Q: What does DFT-r2SCAN give for K3VO4·7H2O (P21)?
A: The field gradient Vzz (V) is -0.32 ×10²¹ V/m², the field gradient's asymmetry (V) is 0.80, the quadrupole coupling size (V) is 0.400 MHz and the highest NQR line (V) is 0.080 MHz.

Task: estimate the r2SCAN+U result for Ba2Cu(AsO4)2 (No. 2).
Answer: mean Bader charge (Ba) 1.67 e, mean Bader charge (Cu) 1.20 e, mean Bader charge (As) 2.78 e and mean Bader charge (O) -1.26 e

Task: estimate the DFT-r2SCAN result for Zn5GaAl6 (No. 10).
Answer: interband ε2 (3 eV) 9.6 and interband ε2 (5 eV) 1.3

Task: estimate the DFT-r2SCAN result for Rb2Tl2CdF6 (C2/m).
Answer: energy of formation -2.38 eV per atom

Task: estimate the r2SCAN+rVV10 result for Fr2ZnSe2 (No. 72).
Answer: volume 36.4 Å³ per atom

Task: estimate the r2SCAN+rVV10 result for C36H24N6O8S4Zn2 (No. 2).
Answer: nearest neighbours (H–C) 1.08 Å, nearest neighbours (C–O) 1.26 Å, nearest neighbours (N–C) 1.33 Å, nearest neighbours (C–C) 1.38 Å, nearest neighbours (C–S) 1.77 Å and nearest neighbours (N–Zn) 2.02 Å

Q: What does r2SCAN+rVV10 give for NaCePdSe3 (No. 11)?
A: The permittivity at 633 nm (ε1) is 6.7 and the permittivity at 633 nm (ε2) is 6.2.

Q: What does r2SCAN+U give for CoSnO3 (No. 161)?
A: The field gradient Vzz (Co) is 9.50 ×10²¹ V/m², the field gradient's asymmetry (Co) is 0.00, the quadrupole coupling size (Co) is 96.5 MHz, the highest NQR line (Co) is 20.7 MHz, the field gradient Vzz (Sn) is 2.11 ×10²¹ V/m² and the field gradient's asymmetry (Sn) is 0.00.